DFT results

crystal & space group & case & functional & result \\
\hline
Au$_2$(SeO$_3$)$_2$(SeO$_4$) & Cmc2$_1$ & vanadium on the Se site & the study of a defect (r2SCAN+rVV10, against HSE06's band edges) & defect's formation energy in mid-gap, under the growth that favours it 1.45 eV \\
HfGe & Immm & - & r²SCAN & formation energy -0.48 eV/atom \\
Ca2Cu & Pnma & - & HSE & computed band gap 0.00 eV \\
Ba$_5$Nb$_2$O$_9$(O$_2$) & C2/c & - & DD-RSH-CAM & computed band gap by DD-RSH-CAM 5.62 eV \\
Mg$_2$HgTe$_3$ & I$\bar{4}$m2 & - & r²SCAN & magnetic moment 0.00 μB/atom \\
GaSn$_2$Bi & I$\bar{4}$2d & - & r2SCAN+rVV10 & volume 33.4 Å³/atom \\
TiOsP & P$\bar{6}$2m & - & r²SCAN & volume 13.8 Å³/atom \\
Li$_2$CuGe & F$\bar{4}$3m & - & r2SCAN+rVV10 & magnetic moment 0.00 μB/atom \\
Hf2CAs & P63/mmc & - & r²SCAN & shear modulus 119 GPa; Young's modulus 293 GPa \\
HfCoGe$_2$ & Pbam & - & r²SCAN & shear modulus 89 GPa; Young's modulus 222 GPa \\
LiZr8Nb7C16 & P-1 & - & r²SCAN & bulk modulus 252 GPa \\
Na8Tl7Ni8GeF48 & C2 & - & HSE & computed band gap 1.27 eV \\
SrNb$_6$O$_{16}$ & Amm2 & gap: HSE06 & the Bethe-Salpeter equation (on r2SCAN's bands) & binding energy of the lowest singlet exciton by the Bethe-Salpeter equation 0.294 eV \\
(11$\bar{2}$0)-oriented CdGaSbTe surface & R3m & - & band alignment (HSE06, as a correction to r2SCAN+rVV10) & limiting barrier from rutile TiO2 by HSE06 -3.25 eV; barrier for holes from rutile TiO2 by HSE06 -3.25 eV; barrier for electrons from rutile TiO2 by HSE06 at the most stable face 0.72 eV \\
DyNiRh & Imma & - & r²SCAN & density 11.13 g/cm³; energy above competing phases 17 meV/atom; states at Fermi level 0.92 per eV per atom \\
MgGa2SnN4 & I-42m & - & HSE & computed least direct gap 2.40 eV; computed band gap with spin-orbit coupling 2.40 eV \\